In2Ni2LaB (P4/mmm, #123) was studied in SOGGA, where its formation energy equals -0.30 eV/atom. Within PET-OMat-S+D3(BJ) (machine-learned potential), Al2In2NAs3 (Cm, #8) is found to have a formation energy of -0.21 eV/atom. Within DFT-PBEsol, AlNiP (P-6m2) is found to have a formation energy of -0.36 eV/atom. Within DFT-PBEsol, SnCuIrHf (I-4m2, #119) is found to have a formation energy of -0.47 eV/atom. Within revTPSS, KRhO2 (R3m) is found to have a formation energy of -1.03 eV/atom. Within BEEF-vdW, Na2HgBr4 (Cmmm) is found to have a formation energy of -1.24 eV/atom. SnMgNa2Se4 (I-4, #82) was studied in PET-OMAD-S (machine-learned potential) (remark: doubtful: it relaxed to a cell whose proportions differ from the given one's by over 8%), where its formation energy equals -0.86 eV/atom. Within DFT-PBEsol, Zn5MoSc2 (I4mm, #107) is found to have a formation energy of -0.14 eV/atom. IrLiAs2O6 (R3, #146) was studied in DFT-r2SCAN, where its formation energy equals -1.23 eV/atom. Within optB86b-vdW, W2Ru3PtNi2 (Fmmm) (remark: doubtful: it includes the strain energy of another functional's geometry) is found to have a formation energy of -0.06 eV/atom. WHfLi2O6 (R-3, #148) was studied in DFT-HSE06, where its formation energy equals -2.62 eV/atom. Mo2Ti2N3 (C2/m, #12) was studied in DFT-HSE06 (remark: doubtful: it includes the strain energy of another functional's geometry), where its formation energy equals -1.04 eV/atom. Within DFT-PBEsol, YSbV2O8 (I-4m2, #119) is found to have a formation energy of -2.51 eV/atom. Within DFT-r2SCAN, NbLaMg2O6 (R3, #146) is found to have a formation energy of -3.15 eV/atom. Within PET-OMat-S (machine-learned potential), YPt4In (F-43m) is found to have a formation energy of -0.82 eV/atom. Pt8Mn (I4/mmm, #139) was studied in r²SCAN+rVV10, where its formation energy equals -0.25 eV/atom.